SnYSe2O (space group No. 67), Zr-for-Y substitution, 1-in-6 replacement / r²SCAN+D3(BJ) (remark: doubtful: it includes the strain energy of another functional's geometry) / substitution energy E_sub: 0.12 eV
SnAlAgSe4 (space group No. 74), Si-for-Al substitution, 1-in-4 replacement / r²SCAN / substitution energy E_sub: 2.20 eV
Al2InAs3 (space group No. 1), C-for-As substitution (site 6 of 6), 1-in-12 replacement / PBEsol / substitution energy E_sub: 2.61 eV
Mo4WS8Se2 (space group No. 8), P-for-S substitution (site 4 of 8), 1-in-24 replacement / rVV10 (remark: doubtful: it relaxed to a cell whose proportions differ from the given one's by over 8%) / substitution energy E_sub: 1.62 eV
Al3FeMn2 (space group No. 123), Pb-for-Al substitution (13-fold site), 1-in-12 replacement / r²SCAN+rVV10 (remark: doubtful: it includes the strain energy of another functional's geometry) / substitution energy E_sub: 2.77 eV
CeSi2 (space group No. 141), Ge-for-Si substitution, 1-in-20 replacement / PET-OMat-S (machine-learned potential) / substitution energy E_sub: 0.23 eV
Pd4Pt2La2B (space group No. 139), Ni-for-Pt substitution, 1-in-8 replacement / MACE-MPA-0 (machine-learned potential) / substitution energy E_sub: 1.04 eV
Nb2CuCS2 (space group P3m1), Ta substituting for Nb (3-fold site), 1 in 8 / SevenNet-l3i5 (machine-learned potential) / substitution energy E_sub: 0.01 eV
MnCo2Al (space group Fm-3m), As substituting for Al, 1 in 8 / PBEsol / substitution energy E_sub: 0.27 eV
PdCu4 (space group C2/m), Au substituting for Pd, 1 in 6 / r²SCAN+rVV10 / substitution energy E_sub: 0.27 eV
Sn2ZrHfSe8 (space group No. 156), Sb-for-Se substitution (site 7 of 8), 1-in-32 replacement / PBEsol (remark: doubtful: it includes the strain energy of another functional's geometry) / substitution energy E_sub: 2.38 eV
Al2Ta3C (space group No. 213), Be-for-Al substitution, 1-in-8 replacement / LDA (remark: doubtful: it includes the strain energy of another functional's geometry) / substitution energy E_sub: 0.53 eV